DFT results

According to r2SCAN+rVV10, MgZn4Se5 (I-4) has a bulk modulus of 64 GPa.
At the r²SCAN level, Nb8PbO14 (#55) shows a bulk modulus of 192 GPa.
At the r²SCAN level, In3Te2 (#166) shows a bulk modulus of 17 GPa.
At the r²SCAN level, ScGeO (#129) shows a bulk modulus of 108 GPa.